Simulation summary

rhombohedral Cd₄Sn₂SiGeO₁₂ (R3̄, no. 148); PBE+D3(BJ); calculated E_g (direct) 0.782 eV
tetragonal Mn₃Co₂Ni (P4/mmm, no. 123), ε_biax = +0.8% in the (001) plane; MEAM (force field); mean atomic volume 11.5 Å^3/atom
ScPbPI2 (P-6m2); rVV10; formation energy -0.68 eV atom⁻¹
SnGeO4 (Cmmm), +3% uniaxial strain along [100]; DFT-LDA (remark: without LO-TO splitting); top zone-centre optical mode 773 cm-1